With PET-OMat-S (machine-learned potential), we obtain for the neutral V_{N} defect in tetragonal Sr₅IrSnN₂ in No. 123 (36-atom cell, from the pure elements) (remark: not the ground state) a formation energy of 2.06 eV. Calculations on the neutral Ge_{Rh} defect (5-fold site) in tetragonal Rh₅Ge₇ in No. 107 (36-atom cell, Ge-rich) with r2SCAN+SOC (remark: doubtful: it includes the strain energy of another functional's geometry) yield a formation energy of 2.18 eV.